the Bethe-Salpeter equation (on r²SCAN's bands) run on zircon-type scandium(III) phosphate, gap: G0W0 finished: BSE binding energy of the lowest singlet exciton = 1.246 eV, energy offset ΔE of the lowest optically bright exciton from the lowest singlet state = 80 meV, energy of the first non-dark singlet exciton relative to the lowest singlet = 44 meV, E(S_1) − E(T_1) = 14.1 meV